| formula | symmetry | system | theory | result |
|---|---|---|---|---|
| Al2SeS | P2_1/m | - | PET-OMAD-S+D3(BJ) (machine-learned potential) | softest optical mode frequency at q = 0 (negative if unstable) 42.42 cm^-1 |
| AlRuO3 | Pm-3m | - | BEEF-vdW | softest optical mode frequency at q = 0 (negative if unstable) -274.6 cm^-1; index of refraction at 193 nm 1.473; imaginary refractive index (193 nm) 2.061 |
| VCoSi | F-43m | - | PBEsol | softest optical mode frequency at q = 0 (negative if unstable) 308.1 cm^-1 |
| SrAlGeH | P3m1 | +2% biaxial strain in the (10-10) plane | PBEsol | softest optical mode frequency at q = 0 (negative if unstable) 113.8 cm^-1 |
| CoAu2CuIn | P3m1 | - | MACE-MPA-0 (machine-learned potential) | softest optical mode frequency at q = 0 (negative if unstable) 52.09 cm^-1 |
| Ba2PbWO6 | C2/m | - | optB88-vdW | softest optical mode frequency at q = 0 (negative if unstable) 74.66 cm^-1 |
| TiFe2Si3 | Cmmm | - | LDA | softest optical mode frequency at q = 0 (negative if unstable) 125.5 cm^-1 |
| Sr2NiAu | P63/mmc | - | PBEsol | softest optical mode frequency at q = 0 (negative if unstable) 14.09 cm^-1 |
| K2PdF3I | Amm2 | - | SevenNet-l3i5 (machine-learned potential) | softest optical mode frequency at q = 0 (negative if unstable) 24.76 cm^-1 |
| TaNbAs2 | Imm2 | (001) biaxial strain, ε_∥ = +2.4%, ε_⊥ = 0 | PBEsol | softest optical mode frequency at q = 0 (negative if unstable) 126.2 cm^-1 |
| Zn2BiI | P4/mmm | - | PET-OMat-S (machine-learned potential) | softest optical mode frequency at q = 0 (negative if unstable) -41.88 cm^-1 |
| SnGeSi4N8 | Pm | - | PBEsol | softest optical mode frequency at q = 0 (negative if unstable) 87.18 cm^-1 |
| ScAlSi2 | P-3m1 | - | r2SCAN | softest optical mode frequency at q = 0 (negative if unstable) 113.1 cm^-1 |
| CuMoO4 | C2/c | - | rVV10 | softest optical mode frequency at q = 0 (negative if unstable) 34.49 cm^-1 |
| Ba4Mg3Li | P4/mmm | - | HSE06 | softest optical mode frequency at q = 0 (negative if unstable) 32.66 cm^-1 |
| Hg2Mg5S7 | I-4m2 | - | r2SCAN | softest optical mode frequency at q = 0 (negative if unstable) 17.91 cm^-1; average high-frequency dielectric constant 4.869; long-wavelength index of refraction (isotropic average) 2.207 |